Computed values

formula, system, method, remark, result
Sc-doped rocksalt GaN with 66.7% of the cation sites substituted, "0 GPa, Sc32Ga16N48 quasirandom supercell, single configuration", r2SCAN+rVV10, -, V/N_cation 21.41 Å³
layered hexagonal (held flat) AlN with In on 8.33% of the cation sites, "clamped to the wurtzite phase's (0001) plane at 0% biaxial strain, one quasi-random Al44In4N48 cell", r2SCAN+rVV10, -, V/N_cation 19.29 Å³; ratio of lattice constants c/a 1.441; mean in-plane stress (tensile positive) -32.6 GPa
"Y-doped layered hexagonal AlN (50% of cation sites, layers held flat)", "0 GPa, Al24Y24N48 quasirandom supercell, single configuration", r2SCAN+rVV10, -, V/N_cation 26.93 Å³; ratio of lattice constants c/a 1.290
"polar orthorhombic (Pca2_1) Hf0.5Zr0.5O2, Al on 3.12% of cation sites, Ga on 3.12% of cation sites, compensating O vacancies on 1.56% of O sites", "0 GPa, Hf15Zr15AlGaO63 quasirandom supercell, single configuration", r2SCAN+rVV10, -, V/N_cation 33.28 Å³; mean polar off-site displacement of the anion sublattice from fluorite 0.243 Å
"tetragonal (P42/nmc) HfO2 co-doped with Y on 6.25% and Ce on 3.12% of the cation sites, with compensating vacancies on 1.56% of the O sites", "0 GPa, Hf29Y2CeO63 quasirandom supercell, single configuration", r2SCAN+rVV10, -, V/N_cation 33.46 Å³
"polar orthorhombic (Pca21) ZrO2 with Al on 6.25% of the cation sites, Ce on 3.12% of the cation sites and compensating vacancies on 1.56% of the O sites", "stress-free, one quasi-random Zr29Al2CeO63 cell, lowest unconstrained path found for polarization reversal in 32 formula units", r2SCAN+rVV10, -, volume per cation at the transition state 33.94 Å³; calculated Eg (at the transition state) 2.20 eV
"vacancy-compensated Gd-doped Pca2₁ ZrO2, Gd on 18.8% of cation sites and vacancies on 4.69% of O sites", "0 GPa, Zr26Gd6O61 quasirandom supercell, single configuration", r2SCAN+rVV10, the polar phase is strongly distorted; a more distorted form of the stress-free polar phase is lower, V/N_cation 34.97 Å³; mean polar off-site displacement of the anion sublattice from fluorite 0.188 Å
"vacancy-compensated Y-doped Pca2₁ ZrO2, Y on 6.25% of cation sites and vacancies on 1.56% of O sites", "film orientation (111), biaxial strain -1%, one Zr30Y2O63 SQS, switching path: uniform, via tetragonal", r2SCAN+rVV10, -, volume per cation at the transition state 33.95 Å³; calculated Eg (at the transition state) 4.06 eV
"Ga-doped layered hexagonal Al0.75Sc0.25N (16.7% of cation sites, layers held flat)", "Al28Sc12Ga8N48 SQS supercell, one configuration, coherent with wurtzite (0001) at +1% biaxial strain", r2SCAN+rVV10, -, V/N_cation 20.74 Å³; ratio of lattice constants c/a 1.383; mean in-plane stress (tensile positive) -20.6 GPa
"polar orthorhombic (Pca2_1) HfO2, Gd on 12.5% of cation sites, Ti on 6.25% of cation sites, compensating O vacancies on 3.12% of O sites", "zero stress, single Hf26Gd4Ti2O62 SQS, lowest-energy unconstrained switching path found, 32 f.u. reversed", r2SCAN+rVV10, the polar phase is strongly distorted; 4f levels left out, volume per cation at the transition state 34.01 Å³; calculated Eg (at the transition state) 3.39 eV
wurtzite GaN co-doped with Ca (8.33% of cation sites) and Hf (8.33% of cation sites), "zero stress, single Ga40Ca4Hf4N48 SQS, lowest-energy unconstrained switching path found, 48 f.u. reversed", r2SCAN+rVV10, -, volume per cation at the transition state 24.55 Å³; axial ratio c/a at the transition state 1.607; calculated Eg (at the transition state) 1.99 eV
"polar orthorhombic (Pca2_1) HfO2, La on 6.25% of cation sites, Sc on 6.25% of cation sites, compensating O vacancies on 3.12% of O sites", "zero stress, single Hf28La2Sc2O62 SQS, lowest-energy unconstrained switching path found, 32 f.u. reversed", r2SCAN+rVV10, -, volume per cation at the transition state 33.50 Å³; calculated Eg (at the transition state) 3.61 eV